r²SCAN0+D4 gives the K<sub>2</sub>Na<sub>3</sub>Cl<sub>5</sub> (1 0 0) surface (space group I4/mmm) (6.3 Å thick) an electron affinity (EA) of 0.9 eV. RPBE gives the In<sub>4</sub>NP<sub>2</sub>As (11-20) surface (space group R3m) (10.1 Å thick) an electron affinity (EA) of 4.3 eV. HSE06@PBE predicts that a freestanding sheet of lead selenide (PbSe) (space group Cmcm) (3-layer-thick film) has an electron affinity (EA) of 3.3 eV. Experimentally, PbSe (Fm-3m) has an electron affinity of 4.2 eV. HSE06@PBE gives a freestanding sheet of InGaSe<sub>2</sub> (space group P6<sub>3</sub>mc) (3-layer-thick film) (remark: doubtful) an electron affinity (EA) of 4.6 eV. DFT (LDA) predicts that a freestanding sheet of SiH (space group P-3m1) (4-layer-thick film) has an electron affinity (EA) of 3.4 eV. DFT-PBEsol predicts that the Al<sub>2</sub>CTe (11-20) surface (space group R3m) (7.3 Å thick) has an electron affinity (EA) of 3.9 eV. DFT (LDA) predicts that the (100) surface of GeSiN2O (space group P21) (19.2 Å film) has an electron affinity (EA) of 4.2 eV. DFT (LDA) gives a sheet of WTe2 an electron affinity (EA) of 3.7 eV. r²SCAN+D3(BJ) predicts that the CuBiSCl<sub>2</sub> (1 0 0) surface (space group Cmcm) (4.0 Å thick) has an electron affinity (EA) of 4.4 eV. DFT (LDA) predicts that the (1 1 0) surface of stishovite (silica) (11.8 Å thick) has an electron affinity (EA) of 4.3 eV. Experiment gives SiO2 (amorphous) an electron affinity of 0.9 eV (300 K, approximate). DFT (LDA) predicts that a freestanding sheet of InGaS<sub>2</sub> (space group P6<sub>3</sub>mc) (2-layer-thick film) (remark: doubtful) has an electron affinity (EA) of 5.2 eV. PBE+D3(BJ) predicts that the MgHg<sub>2</sub>Te<sub>3</sub> (1 0 0) surface (space group I-4m2) (9.2 Å thick) has an electron affinity (EA) of 4.2 eV. DFT-PBE predicts that the (100) surface of CaSrO4 (space group I422) (12.1 Å film) has an electron affinity (EA) of 1.4 eV. revTPSS gives the (1 1 0) surface of indium nitride (InN) (space group F-43m) (8.9 Å thick) an electron affinity (EA) of 4.7 eV. As measured, InN (P63mc) has an electron affinity of 5.8 eV (approximate). DFT-PBE predicts that the theta-alumina (1 0 0) surface (17.4 Å thick) has an electron affinity (EA) of 2.6 eV. When Al2O3 (phase not stated) is measured, the electron affinity is 1.35 eV. optB88-vdW predicts that a film, in (001) orientation, of cesium chloride (CsCl) (thickness of about 14 Å, with substitution of the outermost Cs by Ag) has an electron affinity (EA) of 5.1 eV. PBE+D3(BJ) gives the (100) surface of InAlN2 (space group Pna21) (8.6 Å film) an electron affinity (EA) of 4.1 eV. DFT-HSE06 gives the rock salt magnesium oxide (1 1 0) surface (10.5 Å thick) an electron affinity (EA) of 2.1 eV. Measurements on MgO (Fm-3m) find an electron affinity of 1 eV. DFT (LDA) gives a freestanding sheet of Ge<sub>2</sub>SSe (space group P2<sub>1</sub>/m) (3-layer-thick film) an electron affinity (EA) of 3.9 eV. DFT-PBE predicts that the (11-20) surface of Cd5SSe2Te2 (space group R3m) (6.7 Å film) has an electron affinity (EA) of 4.1 eV. optB88-vdW gives the PbSnTe<sub>3</sub> (11-20) surface (space group R3m) (4.3 Å thick) an electron affinity (EA) of 4.9 eV. DFT-r2SCAN gives the (001) surface of rock-salt MgS (space group Fm-3m) (10.4 Å film) an electron affinity (EA) of 2.2 eV. rev-vdW-DF2 gives a freestanding sheet of titanium disulfide (TiS<sub>2</sub>) (space group P6<sub>3</sub>/mmc) (1-layer slab) an electron affinity (EA) of 6.2 eV. SCAN predicts that a freestanding sheet of boron nitride (BN) has an electron affinity (EA) of 0.8 eV.